Calculated properties

Crystal	Symmetry	System	Functional	Calculated Eg [eV]
HgLi2SiSSe3	Cm	ordered, space group Cm, 67% unlike pairs	GGA-PBEsol	1.29
Ag5LaS4	C2/m	-	HSE	1.16